Q: What does PBEsol on HSE06 geometries give for Au on Si's site next to Sb on Si's site in diamond cubic Si (Fd-3m) (charge +1, spin 1/2, about Cs symmetry, nucleus: Sb with 3 Si at 2.53 to 2.54 Å and 1 Au at 2.61 Å, part of the defect, 4.08 Å from the atom with the most spin) (remark: the ground state is unsure; the isotropic part lacks core polarization; in a test radical the isotropic part was over 25% off the all-electron value)?
A: The isotropic ¹²¹Sb hyperfine coupling a is -15.9 MHz and the axial ¹²¹Sb hyperfine coupling b (A∥ = a + 2b) is 9.34 MHz.